Computed values

Within r²SCAN+rVV10, the band of the Ga-O stretch of OH bonded to Ga (mixed with the bend of OH bonded to two Zn; the lower in wavenumber of 2 such; one mode per cell) on amorphous InGaZnO₄ slab bearing 6.9 OH per square nanometer of surface (1.2 nm² cell) (remark: not checked against measurements; one small patch, and a learned potential made the glass) is found to have an infrared intensity (per cell, field normal to the surface) of 8.7 km/mol.
cleavage of the SnH₂–vinyl bond upon electron attachment to the isolated molecule to give SnH₂ and the C₂H₃⁻ anion was studied in r²SCAN-D4//ωB97X-D3(BJ) (remark: not checked against measurements), where its thermochemical threshold energy at 0 K equals 1.58 eV.
the gas-phase dissociation WCl5(NCO) → WCl4(NCO) + Cl was studied in PBE0-D3(BJ)//ωB97X-D3(BJ) (remark: not checked against measurements), where its bond dissociation energy at 0 K equals 2.29 eV.
Within RPBE//rev-vdW-DF2, CCNH₂* → CNH₂* + C* on Co(0001) (remark: not checked against measurements) is found to have a reaction energy (each species adsorbed separately) of 0.30 eV.
Within ωB97M-V/SMD//B3LYP-D4 with 12 explicit outer waters plus a DLPNO-CCSD(T) correction found without them, [WO₂(OH)₂(H₂O)₂](aq) + C₂H₄O₃ ⇌ [WO(C₂H₂O₃)(OH)₂(H₂O)](aq) + 2 H₂O (ligand, in any protonation state: glycolate) (remark: not checked against measurements, and ωB97M-V/SMD's mean absolute error on binding constants is 1.8 log units) is found to have a log10 of the equilibrium constant at 25 °C of 3.9.
Bis(cyclopentadienyl)dihydridomolybdenum adsorbed on AlN(0001), with NH2 on three in four of the top Al atoms and NH3 on the rest (1.00 nm² cell) was studied in r²SCAN+rVV10 (remark: not checked against measurements; the polar slab has an unscreened field), where its molecular adsorption energy (negative if bound) equals -0.70 eV.
Within r²SCAN on HSE06 geometries, Cr incorporated on the Hf sublattice (Cr_Hf) in monoclinic hafnia in P2₁/c (charge +2, spin 1, about C1 symmetry, nucleus: O with 1 Cr at 1.65 Å and 2 Hf at 2.30 to 2.81 Å, 1.65 Å from the atom with the most spin) (remark: a lower, rearranged state exists) is found to have a quadrupole coupling eQVzz/h of ¹⁷O of -1.40 MHz and a net spin on the atom (in its Voronoi cell) of -0.076 electrons.
Within rev-vdW-DF2, the reaction CoCp(CO)2* + H* → Co(CO)2* + CpH* on Si-terminated CoSi2(111) (remark: this method missed its lab check; DFT didn't follow the whole path) is found to have an activation barrier from the separately adsorbed reactants of 1.37 eV.
HfF₄ at the OH-terminated 4H-SiC(0001) surface, one OH per topmost Si (coverage 1.02 per nm², intact) was studied in r²SCAN+rVV10 (remark: not checked against measurements; an idealized termination), where its adsorption energy (negative if bound) equals -1.87 eV.
Within r²SCAN+rVV10, Cr on Mo's site beside O on S's site in free-standing monolayer 2H-MoS2 (remark: a lower bound, as the guest's own compounds aren't counted; not checked against measurements) is found to have a formation energy when neutral (Mo-rich, with Cr from bcc Cr and O from O2 gas) of -1.55 eV and a formation energy when neutral (S-rich, with Cr from bcc Cr and O from O2 gas) of -2.94 eV.
The reaction O-H* + HfCl4 → O-HfCl3* + HCl on TiN(111) capped by 1 ML O in the next-layer N positions, with one in three O bearing H (0.93 nm² cell) was studied in rev-vdW-DF2//r²SCAN+rVV10 (remark: not checked against measurements; other bonds change too), where its reaction energy (from the separated reactants to the adsorbed products) equals -1.36 eV, its reaction energy (from the separated reactants to the separated products) equals -1.12 eV and its desorption energy of the gaseous product equals 0.24 eV.
Within PBEsol + a Boltzmann size-effect model, tetragonal Hf₂Si (dihafnium silicide) in I4/mcm (averaged over orientations, single crystal with fully diffuse surfaces) (remark: not checked against measurements; its bulk resistivity comes from a calculation that missed its lab check) is found to have a square-wire resistivity at 295 K (5 nm wide) of 74.6 μΩ cm, a square-wire resistivity at 295 K (10 nm wide) of 50.3 μΩ cm, a square-wire resistivity at 295 K (20 nm wide) of 37.9 μΩ cm and a square-wire resistivity at 295 K (50 nm wide) of 30.6 μΩ cm.